Simulation summary

The reaction O-SiH3* + H2O2 → O-SiH2(OOH)* + H2 (co-reactant's ligand exchange; following O-H* + SiH3(NiPr2) → O-SiH3* + HNiPr2; the grafted Si is bonded to one O of the surface) on hydroxylated α-cristobalite SiO$_{2}$(101) with 4.9 single silanols per nm² (cell cross-section 1.63 nm² parallel to the surface) was studied in transition-state theory on ωB97M-V//r2SCAN+rVV10 (remark: r2SCAN+rVV10 missed its lab check on barriers; a lower path may exist), where its log10 of the rate constant in s⁻¹ from the adsorbed state at 300 °C equals -0.7 and its log10 of the rate constant in s⁻¹ from the adsorbed state at 400 °C equals 1.0.
The reaction SiHCl3(g) → SiHCl2* + Cl* (dissociative adsorption; the two halves go to the two atoms of one dimer) at whichever two nearby dimer atoms give the lowest path (bare Si and bare Si) on clean strained-Si (001) surface (2×1, −3.0% in-plane strain) (cell cross-section 2.22 nm² parallel to the surface) was studied in transition-state theory on rev-vdW-DF2//r2SCAN+rVV10 (remark: r2SCAN+rVV10 missed its lab check on barriers), where its log10 of the rate constant in s⁻¹ from the adsorbed state at 800 °C equals 10.8 and its log10 of the rate constant in s⁻¹ from the adsorbed state at 1000 °C equals 11.0.
Within transition-state theory on rev-vdW-DF2//r2SCAN+rVV10, the reaction H* + H* → H2(g) (recombinative desorption) at neighbouring atoms of two dimers in one row (Ge-H and Ge-H) on otherwise clean Si(001)-2×1, with its top two layers of Ge (cell cross-section 2.36 nm² parallel to the surface) (remark: r2SCAN+rVV10 missed its lab check on barriers; the reference surface relaxed to a lower form) is found to have a log10 of the rate coefficient for crossing the barrier, in s⁻¹, at 400 °C of 5.1, a log10 of the rate coefficient for crossing the barrier, in s⁻¹, at 600 °C of 7.0, a log10 of the rate coefficient for crossing the barrier, in s⁻¹, at 800 °C of 8.2 and a log10 of the rate coefficient for crossing the barrier, in s⁻¹, at 1000 °C of 9.0.
Within transition-state theory on HSE06-D3(BJ)//r2SCAN+rVV10, the reaction N-Hf(C5H5)(NMe2)2* + NH3 → N-Hf(C5H5)(NH2)(NMe2)* + HNMe2 (co-reactant's ligand exchange; following N-H* + HfCp(NMe2)3 → N-Hf(C5H5)(NMe2)2* + HNMe2; the grafted Hf is bonded to one NH of the surface) on β-Si3N4(0001) with 6.0 NH2 and 6.0 NH per nm² (1.50 nm² cell) (remark: r2SCAN+rVV10 missed its lab check on barriers) is found to have a log10 of the rate constant in s⁻¹ from the adsorbed state at 300 °C of 5.3 and a log10 of the rate constant in s⁻¹ from the adsorbed state at 400 °C of 6.2.